Computed values

We ran r²SCAN on BaScAu (P4/nmm) and found that its density of states N(E) averaged over approximately EF ± 0.2 eV is 1.523 states/eV per atom.

We ran r²SCAN on a (101) slab of BaAl2Ge2 (I4/mmm) (12.1 Å thick layer) and found that its density of states N(E) averaged over approximately EF ± 0.2 eV is 0.252 states/eV per atom.

We ran HSE06 on a (11-20) slab of Ti4InGeN2 (P-6m2) (6.0 Å thick layer) and found that its density of states N(E) averaged over approximately EF ± 0.2 eV is 0.345 states/eV per atom.

We ran r2SCAN+D3(BJ) on a two-dimensional structure of TiSTe (P2/m) (1 ML) and found that its density of states N(E) averaged over approximately EF ± 0.2 eV is 0.256 states/eV per atom.

When a (11-20) slab of AgCuZn2 (R-3m) (4.1 Å thick layer) is calculated with SOGGA (remark: doubtful), the density of states N(E) averaged over approximately EF ± 0.2 eV is 0.393 states/eV per atom.

When the (10-10) surface of TiCu2 (P63/mmc) (8.3 Å film) is calculated with HSE06, the density of states N(E) averaged over approximately EF ± 0.2 eV is 0.382 states/eV per atom, the spin polarisation near the Fermi level is -3.06 % and the largest local spin magnetic moment μ_spin is 1.551 Bohr magnetons.

We ran mBEEF on a sheet of HfBiTe (R-3m) (4 layers) and found that its density of states N(E) averaged over approximately EF ± 0.2 eV is 0.449 states/eV per atom.

We ran r²SCAN on the (100) surface of Ti8Si (I4/mmm) (12.9 Å film) and found that its density of states N(E) averaged over approximately EF ± 0.2 eV is 1.105 states/eV per atom.

When a (010) slab of Pd8Zn3P2 (Cmmm) (12.7 Å thick layer) is calculated with PBEsol, the density of states N(E) averaged over approximately EF ± 0.2 eV is 0.263 states/eV per atom.

When a (100) slab of TiCoGe (Pnma) (9.2 Å thick layer) is calculated with LDA, the density of states N(E) averaged over approximately EF ± 0.2 eV is 0.627 states/eV per atom.

When a (100) slab of Mn2Fe3Ni2 (C2/m) (4.9 Å thick layer) is calculated with HSE06 (remark: not the ground state), the density of states N(E) averaged over approximately EF ± 0.2 eV is 0.311 states/eV per atom, the spin polarisation near the Fermi level is -26.90 % and the largest local spin magnetic moment μ_spin is 3.674 Bohr magnetons.

When a (11-20) slab of PtPdSi4 (R-3m) (8.2 Å thick layer) is calculated with LDA, the density of states N(E) averaged over approximately EF ± 0.2 eV is 0.222 states/eV per atom.

When a (100) slab of La3SnSb2 (Immm) (9.0 Å thick layer) is calculated with PBEsol, the density of states N(E) averaged over approximately EF ± 0.2 eV is 0.359 states/eV per atom.

We ran HSE06 on a (110) slab of RhPt5Pd4 (P4/mmm) (5.8 Å thick layer) and found that its density of states N(E) averaged over approximately EF ± 0.2 eV is 1.019 states/eV per atom.

We ran r2SCAN-L on ZrNb2Mo (P4/mmm) and found that its density of states N(E) averaged over approximately EF ± 0.2 eV is 1.227 states/eV per atom and its Fermi-surface average of vF is 4.123 10⁵ m/s.

We ran HSEsol on the (100) surface of Ca3Ga2Ge2 (Immm) (10.1 Å film) and found that its density of states N(E) averaged over approximately EF ± 0.2 eV is 0.532 states/eV per atom.

When a (11-20) slab of Hf2ZnN (R-3m) (9.6 Å thick layer) is calculated with PBEsol, the density of states N(E) averaged over approximately EF ± 0.2 eV is 0.497 states/eV per atom.

When Ni3P (Cmcm) is calculated with r²SCAN, the density of states N(E) averaged over approximately EF ± 0.2 eV is 0.411 states/eV per atom.

When Fe4Al3 (I4/mmm) is calculated with LDA, the density of states N(E) averaged over approximately EF ± 0.2 eV is 0.536 states/eV per atom, the spin polarisation near the Fermi level is -10.24 % and the largest local spin magnetic moment μ_spin is 2.374 Bohr magnetons.

We ran r²SCAN on a (111) slab of L12 Ni3Ge (Pm-3m) (10.2 Å thick layer) and found that its density of states N(E) averaged over approximately EF ± 0.2 eV is 1.061 states/eV per atom.

When a (11-20) slab of MnFeCoNi (P3m1) (4.9 Å thick layer) is calculated with r²SCAN, the density of states N(E) averaged over approximately EF ± 0.2 eV is 0.649 states/eV per atom, the spin polarisation near the Fermi level is -48.28 % and the largest local spin magnetic moment μ_spin is 4.192 Bohr magnetons.

When a (10-10) slab of BaNiGa2 (R-3m) (7.2 Å thick layer) is calculated with BEEF-vdW, the density of states N(E) averaged over approximately EF ± 0.2 eV is 0.845 states/eV per atom.

We ran LDA on Rh2InP (Pmmn) and found that its density of states N(E) averaged over approximately EF ± 0.2 eV is 0.300 states/eV per atom.

When a (11-20) slab of CaIn2 (P63/mmc) (4.9 Å thick layer) is calculated with vdW-DF, the density of states N(E) averaged over approximately EF ± 0.2 eV is 0.772 states/eV per atom.